Calculated properties

Pt3Au [Pm-3m] by r2SCAN+SOC (remark: doubtful: it includes the strain energy of another functional's geometry) -> mixing enthalpy (reference states: Pt and Au, both in space group Fm-3m) 52.80 meV per atom